Simulation summary

- amorphous SiO2 with a surface OH density of 4.1 nm⁻², N atom (in C4H13N2Si; bonded to 2 C and Si) of the adsorbed product of the step O-H* + SiH(NMe2)3 → O-SiH(NMe2)2* + HNMe2, adsorbed at an areal density of 0.69/nm²: PBEsol ΔSCF on r²SCAN+rVV10 geometries (remark: its lab check passed, but had no case like this; one small patch, and a learned potential made the glass; the surface is metastable, as it has a lower form; the product may have lower forms) N 1s binding energy (referenced to the vacuum level of the adsorbate-free surface, calibrated to one measured line) 404.23 eV
- Si3N4(0001) (β phase, OH: 6.0 nm⁻², NH: 6.0 nm⁻²), N atom (in C8H25HfN4; bonded to H, 2 C and Hf; donating an H bond to O) of reacted Hf(NMe2)4 (turned into C8H25HfN4 (with H from the slab, on O)), adsorbed at an areal density of 0.67/nm²: HSE06 ΔSCF on r²SCAN+rVV10 geometries (remark: its lab check passed, but had no case like this; the surface is metastable, as it has a lower form; other products may be lower) N 1s binding energy (referenced to the vacuum level of the adsorbate-free surface, calibrated to one measured line) 405.86 eV, N 1s core-level shift with respect to the substrate line 2.96 eV